Computed values

At the B2GP-PLYP-D3(BJ)//ωB97X-D3(BJ) level, gaseous SH⁺ (triplet, cation of: sulfanyl radical) (remark: the singlet is spin-contaminated, so the true gap is probably about twice this) shows an electronic energy of the singlet relative to the triplet of 0.50 eV.